Simulation summary

Ca₃CdF₈ [Pm3̄m, No. 221] / BEEF-vdW / ΔH_mix relative to CaF₂ (Fm3̄m) and CdF₂ (Fm3̄m) 1.218 meV/atom